Simulation summary

Within DFT (PBEsol), MoNb$_4$N$_5$ (P$\bar{6}$m2) is found to have a lowest optical phonon at the zone centre (negative if imaginary) of 111.6 cm⁻¹, a resistivity from phonons at 300 K (in the basal plane) of 39.44 μΩ cm, a resistivity from phonons at 300 K (along c) of 54.73 μΩ cm, an electron-phonon coupling constant λ of 0.518 and an electrons' mean free path at 300 K of 9.007 nm.